Calculations on cation-codoped polar orthorhombic ZrO₂ containing Zn (3.12% of cation sites) and W (3.12% of cation sites) (σ = 0, single SQS configuration, Zr₃₀ZnWO₆₄) with r²SCAN+rVV10 (remark: not checked against measurements) yield an ε∞ (mean) of 5.11.

Calculations on tetragonal (P42/nmc) ZrO2 with La on 12.5% of the cation sites and F on 6.25% of the anion sites (stress-free, one quasi-random Zr28La4O60F4 cell) with r²SCAN (remark: not checked against measurements; the tetragonal cell is distorted, and is tetragonal only on average) yield an ε∞ (mean) of 4.85.

With LDA, we obtain for charge-compensated Gd/Si co-doped polar orthorhombic HfO₂ (Pca2_1) with Gd on 6.25% and Si on 3.12% of cation sites and vacancies on 1.56% of O sites (σ = 0, single SQS configuration, Hf₂₉Gd₂SiO₆₃) (remark: not checked against measurements) an ε∞ (mean) of 5.05.

Calculations on monoclinic P21/c HfO₂ co-doped with Si (3.12%) and Ti (3.12%) on the cation sublattice (σ = 0, single SQS configuration, Hf₃₀SiTiO₆₄) with PBEsol (remark: not checked against measurements) yield an ε∞ (mean) of 4.98.

With PBEsol, we obtain for tetragonal (P42/nmc) HfO2 with Al on 12.5% of the cation sites and compensating vacancies on 3.12% of the O sites, with the dopants filling adjacent cation planes in turn, normal to the polar phase's c axis (stress-free, Hf28Al4O62 cell) (remark: not checked against measurements; the tetragonal cell is distorted, and is tetragonal only on average) an ε∞ (mean) of 4.81.

With r²SCAN, we obtain for ZrO₂, tetragonal, S.G. P42/nmc, 3.12% of cation sites occupied by Ce (σ = 0, single SQS configuration, Zr₃₁CeO₆₄) (remark: not checked against measurements) an ε∞ (mean) of 5.14.

With HSE06, we obtain for monoclinic P21/c ZrO₂ co-doped with In (6.25%) and Nb (6.25%) on the cation sublattice (σ = 0, single SQS configuration, Zr₂₈In₂Nb₂O₆₄) (remark: not checked against measurements) an ε∞ (mean) of 4.57.

Calculations on the polar Pca2₁ phase of Hf₀.₅Zr₀.₅O₂ with 6.25 cat.% Ni and compensating vacancies on 3.12% of O sites (σ = 0, single SQS configuration, Hf₁₅Zr₁₅Ni₂O₆₂) with r²SCAN (remark: not checked against measurements) yield an ε∞ (mean) of 4.83.

Calculations on P21/c monoclinic Hf₀.₅Zr₀.₅O₂ with 6.25% La and 3.12% Ge cation-site substitution and 1.56% compensating O-site vacancies (σ = 0, single SQS configuration, Zr₁₅Hf₁₄La₂GeO₆₃) with PBEsol (remark: not checked against measurements) yield an ε∞ (mean) of 5.10.

With LDA, we obtain for polar orthorhombic (Pca21) HfO2 with Sr on 6.25% of the cation sites and compensating vacancies on 3.12% of the O sites, with the dopants filling adjacent cation planes in turn, normal to the polar phase's b axis (stress-free, Hf30Sr2O62 cell) (remark: not checked against measurements) an ε∞ (mean) of 5.04.

Calculations on Sc/Nb co-doped tetragonal ZrO₂ (P42/nmc) with 12.5% Sc and 12.5% Nb on the cation sites (σ = 0, single SQS configuration, Zr₂₄Sc₄Nb₄O₆₄) with PBEsol (remark: not checked against measurements) yield an ε∞ (mean) of 5.67.

With LDA, we obtain for m-phase ZrO₂ (space group P21/c) with 12.5% Ge on the cation sublattice in a clustered, adjacent-site configuration (Zr₂₈Ge₄O₆₄ supercell, zero stress) (remark: not checked against measurements) an ε∞ (mean) of 5.23.

Calculations on P42/nmc-phase HfO₂ whose cation sites are 6.25% Ni and whose O sites are 3.12% vacant, the vacancies compensating the dopant (σ = 0, single SQS configuration, Hf₃₀Ni₂O₆₂) with r²SCAN+rVV10 (remark: not checked against measurements; the tetragonal cell is distorted, and is tetragonal only on average) yield an ε∞ (mean) of 4.72.

With PBEsol, we obtain for tetragonal Hf₀.₅Zr₀.₅O₂ in P42/nmc with non-compensating O vacancies at 1.56% of the O sites (coherent with the (111) plane of the polar phase at -2% biaxial strain, in its own most stable orientation, one SQS supercell (Hf₁₆Zr₁₆O₆₃)) (remark: not checked against measurements; the tetragonal cell is distorted, and is tetragonal only on average) an ε∞ (mean) of 5.41.

With r²SCAN+rVV10, we obtain for monoclinic (P21/c) ZrO2 with Al on 6.25% of the cation sites and Ta on 6.25% of the cation sites (stress-free, one quasi-random Zr28Al2Ta2O64 cell) (remark: not checked against measurements) an ε∞ (mean) of 4.84.

Calculations on monoclinic P21/c Hf₀.₂₅Zr₀.₇₅O₂ doped with 3.12% Ge on the cation sites (σ = 0, single SQS configuration, Zr₂₄Hf₇GeO₆₄) with PBEsol (remark: not checked against measurements) yield an ε∞ (mean) of 5.21.

With HSE06, we obtain for scandium and hydrogen co-doped monoclinic HfO₂ (P21/c) with cation-site and anion-site dopant fractions of 3.12% and 1.56% respectively (σ = 0, single SQS configuration, Hf₃₁ScO₆₃H) (remark: not checked against measurements) an ε∞ (mean) of 4.27.

Calculations on monoclinic (P21/c) ZrO2 with S on 6.25% of the anion sites (Zr₃₂O₆₀S₄ supercell, zero stress) with r²SCAN (remark: not checked against measurements) yield an ε∞ (mean) of 5.36.

Calculations on monoclinic (P21/c) Hf0.5Zr0.5O2 with N on 1.56% of the anion sites and F on 1.56% of the anion sites (stress-free, one quasi-random Hf16Zr16O62NF cell) with LDA (remark: not checked against measurements) yield an ε∞ (mean) of 5.15.

With r²SCAN+rVV10, we obtain for tetragonal P42/nmc HfO₂ co-doped with Sc on 3.12% of cation sites and F on 1.56% of anion sites (σ = 0, single SQS configuration, Hf₃₁ScO₆₃F) (remark: not checked against measurements) an ε∞ (mean) of 4.73.

With HSE06, we obtain for P42/nmc-phase HfO₂ with 6.25% Y and 6.25% Sc cation substitution, compensated by vacancies on 3.12% of the O sites (σ = 0, single SQS configuration, Hf₂₈Y₂Sc₂O₆₂) (remark: not checked against measurements; the tetragonal cell is distorted, and is tetragonal only on average) an ε∞ (mean) of 4.34.

With PBEsol, we obtain for La/Ta co-doped tetragonal Hf₀.₅Zr₀.₅O₂ (P42/nmc) with 3.12% La and 3.12% Ta on the cation sites (σ = 0, single SQS configuration, Hf₁₅Zr₁₅LaTaO₆₄) (remark: not checked against measurements) an ε∞ (mean) of 5.39.

With LDA, we obtain for gadolinium and fluorine co-doped monoclinic HfO₂ (P21/c) with cation-site and anion-site dopant fractions of 3.12% and 1.56% respectively (σ = 0, single SQS configuration, Hf₃₁GdO₆₃F) (remark: not checked against measurements) an ε∞ (mean) of 4.93.

With r²SCAN+rVV10, we obtain for P42/nmc-phase ZrO₂ whose cation sites are 12.5% Lu and whose O sites are 3.12% vacant, the vacancies compensating the dopant (σ = 0, single SQS configuration, Zr₂₈Lu₄O₆₂) (remark: not checked against measurements) an ε∞ (mean) of 4.97.